First-principles data

According to GGA-PBEsol, D023 MgAg3 (100) (10.2 Å film) has a work function of 4.14 eV.
At the r²SCAN level, the (100) surface of CaAu2GaGe (P4/nmm) (6.4 Å film) shows a work function of 4.00 eV.
According to HSE12, a (110)-oriented film of TaMn (about 13 Å thick, with Ru for the outermost Mn) has a work function of 5.11 eV.
At the r²SCAN level, tetragonal Ba8La (100) (I4/mmm, no. 139) (19.0 Å film) shows a work function of 2.36 eV.
At the vdW-DF-cx level, tetragonal Co2Cu5 (110) (I4/mmm, no. 139) (8.8 Å film) shows a work function of 4.40 eV.
According to r²SCAN+rVV10, rhombohedral MgLaPt4Al2 (11-20) (R-3m, no. 166) (4.3 Å film) has a work function of 4.17 eV.
At the r²SCAN+D3(BJ) level, a freestanding sheet of monoclinic HfNbS2Te2 (P2/m, no. 10) (2 layers) shows a work function of 4.82 eV.
At the GGA-PBEsol level, a (001)-oriented film of Mg2YNi (about 12 Å thick (on the ordered crystal's own axes), with Zn for the outermost Mg) shows a work function of 4.09 eV.
According to GGA-PBEsol, L21 ErAg2In (110) (7.3 Å film) has a work function of 3.57 eV.
According to EV93, a (11-20)-oriented film of LiCrSe2 (about 7 Å thick ({110} on the underlying cubic axes)) has a work function of 4.17 eV.
According to HSE, trigonal Hf10Ga6N (11-20) (P-31m, no. 162) (7.9 Å film) has a work function of 4.49 eV.
At the HSE level, the (101) surface of Zr2Sn (I4/mcm) (10.9 Å film) shows a work function of 3.58 eV.
According to LDA, orthorhombic Ni3Cu2Ga (100) (Cmmm, no. 65) (5.5 Å film) has a work function of 5.05 eV.
At the r²SCAN level, tetragonal TaNb2Ge2 (100) (P4/mbm, no. 127) (6.8 Å film) shows a work function of 4.29 eV.
At the GGA-PBEsol level, monoclinic TaNi5 (100) (C2/m, no. 12) (7.6 Å film) shows a work function of 4.80 eV.
At the r²SCAN level, the (110) surface of CaPb (P4/mmm) (10.1 Å film) (remark: doubtful) shows a work function of 2.87 eV.
At the BEEF-vdW level, a (100)-oriented film of TiCoPtGa (about 10 Å thick, with Pb for the outermost Ga) shows a work function of 4.35 eV.
At the HSE level, hexagonal Sr2RuGa3 (10-10) (P63/mmc, no. 194) (14.9 Å film) shows a work function of 2.30 eV.
At the BEEF-vdW level, a (110)-oriented film of MgYPt2 (about 7 Å thick, with Al for the outermost Mg) (remark: doubtful) shows a work function of 3.90 eV.
At the HSE level, tetragonal SrPtCuAs2 (100) (P4/nmm, no. 129) (6.5 Å film) shows a work function of 4.21 eV.
According to BEEF-vdW, orthorhombic TaMoO4 (100) (Cmmm, no. 65) (10.4 Å film) has a work function of 4.50 eV.
At the r²SCAN+SOC level, the (11-20) surface of ScAuGa (P63/mmc) (6.6 Å film) shows a work function of 4.52 eV.
According to r²SCAN+SOC, hexagonal ZrAuGa (11-20) (P-6m2, no. 187) (4.3 Å film) has a work function of 4.47 eV.
At the AM05 level, monoclinic Sc2Ni2Si (010) (C2/c, no. 15) (10.0 Å film) shows a work function of 3.04 eV.